r2SCAN meta-GGA gives Ga on the Zn site in MgZnO2 in Pmc21 (12.5% Ga substitution) a lattice parameter a of 3.273 Å, a lattice constant b of 5.627 Å, a lattice constant c of 5.177 Å, an average of the 4 shortest interatomic distances from the doping site of 1.883 Å and a volumetric strain based on volume per atom of 0.960 %. DFT (PBE) predicts that Ge substituting for In (next to 4 P) in In2Ga2P3As in R3m (1 in 8) (remark: doubtful: it includes the strain energy of another functional's geometry) has a substitution energy of 0.84 eV. revTPSS predicts that HfZrTi2NbN5 in Imm2 (remark: doubtful: it includes the strain energy of another functional's geometry) has an energy of mixing ΔE_mix (reference states: HfTi3NbN5 and HfZr3NbN5, both in space group Imm2) of 17.21 meV per atom. r2SCAN meta-GGA predicts that I on the S site (site 5 of 6) in BeHg3Zn2S6 in Cm (8.33% I substitution) (remark: doubtful: two programs disagree under PBEsol) has a lattice parameter a of 20.70 Å.